Within DFT-PBEsol, Mn3Se6V [R-3] (ε_biax = +0.8% in the (0001) plane) is found to have a D(E) averaged from about 0.2 eV below to about 0.2 eV above E_F of 0.716 states/eV per atom, a spin polarization around the Fermi energy of -3.76 %, a maximum site-projected spin moment of 2.914 μ_B, an E_strained − E_unstrained of 0.662 meV per atom and an average in-plane stress (tensile positive) of 0.759 GPa.
Within WC, Al6IrLa [P4/mmm] is found to have a D(E) averaged from about 0.2 eV below to about 0.2 eV above E_F of 0.355 states/eV per atom.
Within HISS, MnCoNi2Al4 [P4/mmm] is found to have a D(E) averaged from about 0.2 eV below to about 0.2 eV above E_F of 0.311 states/eV per atom.
Within DFT-PBEsol, MnPPd [P-62m] (remark: not the ground state) is found to have a D(E) averaged from about 0.2 eV below to about 0.2 eV above E_F of 0.711 states/eV per atom, a spin polarization around the Fermi energy of -18.18 %, a G_Hill of 39.97 GPa, a Hill-averaged Young's modulus of 107.8 GPa, a c11 of 181.0 GPa and a c12 of 136.1 GPa.
Within DFT (r2SCAN), EuFSbZn [P4/nmm] (+0.75% [001]/[100] shear strain) is found to have a D(E) averaged from about 0.2 eV below to about 0.2 eV above E_F of 2.026 states/eV per atom, a spin polarization around the Fermi energy of 99.00 % and a maximum site-projected spin moment of 6.550 μ_B.
Within DFT-PBEsol, C4CoFeMn2 [I-4] (-2.4% uniaxial strain parallel to [001]) is found to have a D(E) averaged from about 0.2 eV below to about 0.2 eV above E_F of 0.446 states/eV per atom, a spin polarization around the Fermi energy of -87.65 %, a maximum site-projected spin moment of 0.638 μ_B, an E_strained − E_unstrained of 2.999 meV per atom and a uniaxial stress σ (positive in tension) of -3.946 GPa.
Within MS2, HfGaB4 [Immm] (on the lattice of AlGaB4) is found to have a D(E) averaged from about 0.2 eV below to about 0.2 eV above E_F of 0.173 states/eV per atom.
Ga3Rh2RuSc3 [P-62m] was studied in DFT (r2SCAN) (remark: doubtful), where its D(E) averaged from about 0.2 eV below to about 0.2 eV above E_F equals 0.719 states/eV per atom.